Calculated properties

Within r2SCAN meta-GGA, a Ga atom (bonded to 4 O; 3.69 Å from the defect) at an O vacancy holding one H (charge +1; as H on metal; the missing O was bonded to 3 Ga; nearest metals Ga at 1.8 Å, Ga at 2.0 Å, Ga at 2.3 Å, Ga at 3.1 Å and Ga at 3.2 Å) in a-Ga2O3 (remark: not checked against measurements; a learned potential made the glass; without the cell's charged background, about 0.2 eV higher per unit of positive charge; with the core hole its sign may differ) is found to have an initial-state Ga 1s binding energy relative to the average for gallium in the defect-free film of -0.02 eV and an initial-state Ga 1s core-level binding energy shift relative to the same atom in the defect-free structure of -0.34 eV.

Within r2SCAN meta-GGA, a Ga atom (with a share of the trapped electrons; neighbours O at 1.94, 2.00, 2.01 and 2.25 Å; nearest metal Ga at 3.10 Å; 1.8 Å from the defect) at an O vacancy (charge 0; the missing O was bonded to 1 In, 1 Ga and 1 Zn; nearest metals Ga at 1.8 Å, In at 2.1 Å, Zn at 2.4 Å, Ga at 2.8 Å and Ga at 3.2 Å) in amorphous InGaZnO4 (remark: not checked against measurements; a learned potential made the glass; it may ionize in a larger cell; with the core hole its sign may differ) is found to have an initial-state Ga 1s binding energy relative to the average for gallium in the defect-free film of 0.45 eV and an initial-state Ga 1s core-level binding energy shift relative to the same atom in the defect-free structure of 0.02 eV.

A Ga atom (neighbours O at 1.94, 1.99, 1.99, 2.11 and 2.13 Å; H at 1.71 Å; nearest metal Ga at 2.87 Å; 1.71 Å from the defect) at an O vacancy holding two H (charge 0; as two H on metals; the missing O was bonded to 2 In and 1 Ga; nearest metals In at 1.8 Å, Ga at 2.1 Å, In at 2.4 Å, Ga at 3.1 Å and Zn at 3.4 Å) in amorphous In-Ga-Zn oxide (In:Ga:Zn = 3:1:2) was studied in r2SCAN meta-GGA (remark: not checked against measurements; a learned potential made the glass; includes a lasting rearrangement of the glass; with the core hole its sign may differ), where its initial-state Ga 1s binding energy relative to the average for gallium in the defect-free film equals 0.00 eV and its initial-state Ga 1s core-level binding energy shift relative to the same atom in the defect-free structure equals 0.14 eV.

Within r2SCAN meta-GGA, a Ga atom (bonded to 4 O; 3.98 Å from the defect) at an O vacancy holding one H (charge -1; as H on metal; the missing O was bonded to 2 In and 1 Ga; nearest metals In at 2.0 Å, In at 2.0 Å, In at 3.4 Å, In at 3.4 Å and In at 3.5 Å) in amorphous InGaO_x (In/Ga = 3/1) (remark: not checked against measurements; a learned potential made the glass; metals trap two of the electrons, and in HSE06 such forms are almost never as stable as charge +1; without the cell's charged background, about 0.2 eV higher per unit of positive charge; with the core hole its sign may differ) is found to have an initial-state Ga 1s binding energy relative to the average for gallium in the defect-free film of -0.05 eV and an initial-state Ga 1s core-level binding energy shift relative to the same atom in the defect-free structure of -0.08 eV.

A Ga atom (bonded to 5 O; to 4 O without the defect; 2.99 Å from the defect) at interstitial H (charge -1; as a hydroxyl; nearest metals Ga at 2.3 Å, Zn at 2.3 Å, In at 2.6 Å, Ga at 2.8 Å and Ga at 3.0 Å) in amorphous In-Ga-Zn-O (In:Ga:Zn = 1:2:1) was studied in r2SCAN meta-GGA (remark: not checked against measurements; a learned potential made the glass; it may ionize in a larger cell; metals trap two of the electrons, and in HSE06 such forms are almost never as stable as charge +1; without the cell's charged background, about 0.2 eV higher per unit of positive charge; with the core hole its sign may differ), where its initial-state Ga 1s binding energy relative to the average for gallium in the defect-free film equals 0.49 eV and its initial-state Ga 1s core-level binding energy shift relative to the same atom in the defect-free structure equals 0.11 eV.

A Ga atom (bonded to 4 O; 3.85 Å from the defect) at an O vacancy holding two H (charge +2; as one H on metal and a hydroxyl; the missing O was bonded to 1 Ga and 3 Zn; nearest metals Ga at 1.7 Å, Zn at 2.1 Å, Zn at 2.2 Å, Zn at 2.7 Å and Ga at 3.0 Å) in amorphous In-Ga-Zn-O (In:Ga:Zn = 1:3:2) was studied in r2SCAN meta-GGA (remark: not checked against measurements; a learned potential made the glass; includes a lasting rearrangement of the glass; without the cell's charged background, about 0.2 eV higher per unit of positive charge; with the core hole its sign may differ), where its initial-state Ga 1s binding energy relative to the average for gallium in the defect-free film equals 0.22 eV and its initial-state Ga 1s core-level binding energy shift relative to the same atom in the defect-free structure equals 0.11 eV.

A Ga atom (bonded to 4 O; 3.85 Å from the defect) at an O vacancy holding two H (charge +2; as one H on metal and a hydroxyl; the missing O was bonded to 1 Ga and 3 Zn; nearest metals Ga at 1.8 Å, Zn at 2.1 Å, Zn at 2.3 Å, Zn at 2.8 Å and Zn at 3.3 Å) in amorphous In-Ga-Zn oxide (In:Ga:Zn = 1:3:6) was studied in r2SCAN meta-GGA (remark: not checked against measurements; a learned potential made the glass; the structure isn't a minimum in HSE06; without the cell's charged background, about 0.2 eV higher per unit of positive charge; with the core hole its sign may differ), where its initial-state Ga 1s binding energy relative to the average for gallium in the defect-free film equals 0.14 eV and its initial-state Ga 1s core-level binding energy shift relative to the same atom in the defect-free structure equals 0.18 eV.

Within r2SCAN meta-GGA, a Ga atom (bonded to 4 O; 3.69 Å from the defect) at interstitial H (charge -1; as H on metal; nearest metals Zn at 1.6 Å, Zn at 1.7 Å, Zn at 2.2 Å, Zn at 2.8 Å and Zn at 3.2 Å) in amorphous Ga-Zn oxide (Ga:Zn = 1:5) (remark: not checked against measurements; a learned potential made the glass; usually not the lowest form at this charge; includes a lasting rearrangement of the glass; without the cell's charged background, about 0.2 eV higher per unit of positive charge; with the core hole its sign may differ) is found to have an initial-state Ga 1s binding energy relative to the average for gallium in the defect-free film of -0.34 eV and an initial-state Ga 1s core-level binding energy shift relative to the same atom in the defect-free structure of -0.03 eV.

Within r2SCAN meta-GGA, a Ga atom (bonded to 4 O; 2.67 Å from the defect) at interstitial H (charge +1; as a hydroxyl; nearest metals Zn at 2.5 Å, In at 2.6 Å, Ga at 2.7 Å, In at 2.8 Å and Zn at 2.9 Å) in amorphous In-Ga-Zn-O (In:Ga:Zn = 1:1:4) (remark: not checked against measurements; a learned potential made the glass; without the cell's charged background, about 0.2 eV higher per unit of positive charge; with the core hole its sign may differ) is found to have an initial-state Ga 1s binding energy relative to the average for gallium in the defect-free film of 0.04 eV and an initial-state Ga 1s core-level binding energy shift relative to the same atom in the defect-free structure of 0.09 eV.

A Ga atom (bonded to 5 O; to 6 O without the defect; 3.96 Å from the defect) at an O vacancy holding one H (charge -1; as H on metal; the missing O was bonded to 2 In and 1 Ga; nearest metals Ga at 1.5 Å, In at 2.0 Å, In at 2.4 Å, Ga at 3.0 Å and Ga at 3.4 Å) in amorphous InGaO_x (In/Ga = 1/2) was studied in r2SCAN meta-GGA (remark: not checked against measurements; a learned potential made the glass; metals trap two of the electrons, and in HSE06 such forms are almost never as stable as charge +1; without the cell's charged background, about 0.2 eV higher per unit of positive charge; with the core hole its sign may differ), where its initial-state Ga 1s binding energy relative to the average for gallium in the defect-free film equals 0.39 eV and its initial-state Ga 1s core-level binding energy shift relative to the same atom in the defect-free structure equals -0.17 eV.

A Ga atom (bonded to 5 O; 3.81 Å from the defect) at an O vacancy (charge +2; the missing O was bonded to 2 Ga and 2 Zn; nearest metals Ga at 2.2 Å, Ga at 2.4 Å, Zn at 2.5 Å, Zn at 2.7 Å and Ga at 3.0 Å) in amorphous GaZnO_x (Ga/Zn = 5/1) was studied in r2SCAN meta-GGA (remark: not checked against measurements; a learned potential made the glass; includes a lasting rearrangement of the glass; without the cell's charged background, about 0.2 eV higher per unit of positive charge; with the core hole its sign may differ), where its initial-state Ga 1s binding energy relative to the average for gallium in the defect-free film equals 0.28 eV and its initial-state Ga 1s core-level binding energy shift relative to the same atom in the defect-free structure equals 0.33 eV.

Within r2SCAN meta-GGA, a Ga atom (bonded to 5 O; to 4 O without the defect; 2.45 Å from the defect) at interstitial H (charge -1; as a hydroxyl; nearest metals Ga at 2.4 Å, Ga at 2.5 Å, Ga at 2.5 Å, Ga at 2.8 Å and In at 2.9 Å) in amorphous InGaO_x (In/Ga = 1/1) (remark: not checked against measurements; a learned potential made the glass; it may ionize in a larger cell; metals trap two of the electrons, and in HSE06 such forms are almost never as stable as charge +1; includes a lasting rearrangement of the glass; without the cell's charged background, about 0.2 eV higher per unit of positive charge; with the core hole its sign may differ) is found to have an initial-state Ga 1s binding energy relative to the average for gallium in the defect-free film of -0.21 eV and an initial-state Ga 1s core-level binding energy shift relative to the same atom in the defect-free structure of -0.04 eV.

Within r2SCAN meta-GGA, a Ga atom (with a share of the trapped electrons; neighbours O at 1.92, 1.92, 1.96 and 2.02 Å; nearest metal Ga at 2.65 Å; 2.22 Å from the defect) at an O vacancy holding one H (charge -1; as H on metal; the missing O was bonded to 1 In and 2 Ga; nearest metals Ga at 2.0 Å, In at 2.1 Å, Ga at 2.2 Å, Ga at 2.6 Å and Ga at 3.4 Å) in amorphous In-Ga-Zn-O (In:Ga:Zn = 2:3:1) (remark: not checked against measurements; a learned potential made the glass; it may ionize in a larger cell; metals trap two of the electrons, and in HSE06 such forms are almost never as stable as charge +1; without the cell's charged background, about 0.2 eV higher per unit of positive charge; with the core hole its sign may differ) is found to have an initial-state Ga 1s binding energy relative to the average for gallium in the defect-free film of -0.44 eV and an initial-state Ga 1s core-level binding energy shift relative to the same atom in the defect-free structure of 0.01 eV.

Within r2SCAN meta-GGA, a Ga atom (with a share of the trapped electrons; neighbours O at 1.85, 1.98, 2.03 and 2.05 Å; nearest metal Ga at 2.55 Å; 2.21 Å from the defect) at an O vacancy holding one H (charge -1; as H on metal; the missing O was bonded to 3 Ga; nearest metals Ga at 2.1 Å, Ga at 2.2 Å, Ga at 2.3 Å, Ga at 3.1 Å and Ga at 3.7 Å) in amorphous InGaO_x (In/Ga = 1/5) (remark: not checked against measurements; a learned potential made the glass; metals trap two of the electrons, and in HSE06 such forms are almost never as stable as charge +1; includes a lasting rearrangement of the glass; without the cell's charged background, about 0.2 eV higher per unit of positive charge; with the core hole its sign may differ) is found to have an initial-state Ga 1s binding energy relative to the average for gallium in the defect-free film of -0.01 eV and an initial-state Ga 1s core-level binding energy shift relative to the same atom in the defect-free structure of 0.05 eV.

A Ga atom (bonded to 4 O; 3.08 Å from the defect) at interstitial H (charge +1; as a hydroxyl; nearest metals In at 2.6 Å, In at 2.8 Å, In at 2.8 Å, In at 3.0 Å and Ga at 3.1 Å) in amorphous In-Ga-Zn oxide (In:Ga:Zn = 2:1:1) was studied in r2SCAN meta-GGA (remark: not checked against measurements; a learned potential made the glass; without the cell's charged background, about 0.2 eV higher per unit of positive charge; with the core hole its sign may differ), where its initial-state Ga 1s binding energy relative to the average for gallium in the defect-free film equals -0.08 eV and its initial-state Ga 1s core-level binding energy shift relative to the same atom in the defect-free structure equals 0.07 eV.

A Ga atom (bonded to 4 O and 1 H; to 4 O without the defect; 1.91 Å from the defect) at interstitial H (charge -1; as H on metal; nearest metals In at 1.8 Å, Ga at 1.9 Å, Zn at 3.3 Å, In at 3.4 Å and In at 3.4 Å) in amorphous In-Ga-Zn oxide (In:Ga:Zn = 2:2:1) was studied in r2SCAN meta-GGA (remark: not checked against measurements; a learned potential made the glass; usually not the lowest form at this charge; includes a lasting rearrangement of the glass; without the cell's charged background, about 0.2 eV higher per unit of positive charge; with the core hole its sign may differ), where its initial-state Ga 1s binding energy relative to the average for gallium in the defect-free film equals 0.02 eV and its initial-state Ga 1s core-level binding energy shift relative to the same atom in the defect-free structure equals 0.09 eV.